Simulation summary

* Bi7SbTe12 (No. 160): HSE (remark: doubtful: it includes the strain energy of another functional's geometry) energy of mixing from Bi2Te3 and Sb2Te3 in the R-3m structure 0.001 meV/atom